clean m-ZrO₂(1̄11), surface Zr atom (bonded to 6 O, and to C of the adsorbate; 0.7 Å below the adsorbate-free surface's top heavy atom; one of 2 alike) beside the adsorbed product of the step ZnEt* → Zn* + Et* (earlier: ZnEt2 dissociates at its bond to Et), θ = 0.75 nm⁻²
functional: r2SCAN+rVV10
remark: the product may have lower forms
minimum bond distance r_min(Zr–O): 2.14 Å
longest Zr–O bond length: 2.36 Å
Zr–C(ads) bond length: 2.27 Å

α-cristobalite SiO₂(101) with 4.9 Q³ silanols/nm², Zr atom (bonded to 4 O, and to O of the surface) of intact adsorbed Zr(OEt)4, θ = 0.61 nm⁻²
functional: r2SCAN+rVV10
minimum bond distance r_min(Zr–O): 1.92 Å
longest Zr–O bond length: 2.06 Å
bond length between adsorbate Zr and surface O: 2.43 Å
perpendicular height above the outermost heavy atom of the adsorbate-free substrate: 2.1 Å